First-principles data

Crystal, Case, Functional, Remark, Result
gaseous triplet Pt(PH2)F5, -, ωB97X-D3(BJ), "a species has a lower, rearranged form; a species is a high-lying triplet, not what would really form", electric dipole magnitude 8.69 D
gaseous NbH2(NH2NH)Cp2, -, ωB97X-D3(BJ), -, electric dipole magnitude 1.25 D
gaseous Hf(OMe)4(py), name: tetramethoxo(pyridine)hafnium, ωB97M-V without VV10//ωB97X-D3(BJ), -, permanent dipole moment (PDM) 4.12 D
gaseous Rh(CH2CHCH2)2Br, -, ωB97X-D3(BJ), -, electric dipole magnitude 5.82 D
gaseous W((CH3)3CNH)((CH3)3CN)(N(CH3)2)2(CH3O), -, ωB97X-D3(BJ), -, electric dipole magnitude 2.05 D
gaseous SiI4, -, ωB97X-D3(BJ), -, electric dipole magnitude 0.00 D
gaseous W(OH)4F2, -, ωB97X-D3(BJ), -, electric dipole magnitude 1.33 D
gaseous PtI2(CO)2, -, ωB97X-D3(BJ), -, electric dipole magnitude 0.00 D